r2SCAN+U shifted to the HSE06 gap gives CaCoO(AsO₄) (space group #19) an onset of direct absorption at 1 per μm of 3.14 eV, a computed onset above band gap of 0.01 eV, an onset of direct absorption at 10 per μm of 3.20 eV, a direct absorption at 589 nm of 0.00 per μm and an efficiency of an ideal solar cell 0.5 μm thick by direct absorption of 3.0 %.